Calculated properties

## Si: silicon with 3 Au added and 1 Si removed, in charge state −1, structure 6412eb
PBEsol results
relative energy (starting structure = 0): -0.72 eV